First-principles data

Formula  Space group  Method  Remark  Result  experiment
tetragonal ZnAl₂Te₄  P-42₁m, tetragonal  hybrid DFT (HSE06)  -  calculated smallest direct band-gap energy Eg,dir 2.34 eV; calculated fundamental gap including spin–orbit effects 2.10 eV; ρ 4.80 g/cc; energy above the lowest-energy combination of other phases 12 meV/atom  ZnAl2Te4 (phase not stated): density = 4.95 g/cm³ (defect chalcopyrite structure uncertain)
monoclinic In₃SbS₆ (101)  P2₁/m, monoclinic  DFT (r2SCAN)  perhaps lowered by a distortion  surface energy σ 0.19 J m-2  -
orthorhombic Ca₃YbS₄  Pmmm, orthorhombic  hybrid DFT (HSE06)  -  calculated smallest direct band-gap energy Eg,dir 1.38 eV; calculated fundamental gap including spin–orbit effects 0.81 eV  -
hexagonal Fe₃GaTe₂  P6₃/mmc, hexagonal  DFT (r2SCAN)  -  incompressibility 33 GPa  -
hexagonal Ti₈VB₁₈  P6/mmm, hexagonal  DFT (r2SCAN)  -  volume per atom 8.4 A^3/atom  -
α-GeSe  Pnma, orthorhombic  an optimally tuned hybrid (PBE-based)  -  tuned fraction of short-range exact exchange 24.2 %; spread of the Wannier function used for tuning 3.00 Å²  -
monoclinic SrCa(O₂)(OH)₂  P2/m, monoclinic  DFT (r2SCAN)  -  volume per atom 12.7 A^3/atom  -
CsAg3I4  C2/m  r2SCAN+rVV10  -  enthalpy of formation -0.65 eV/atom  -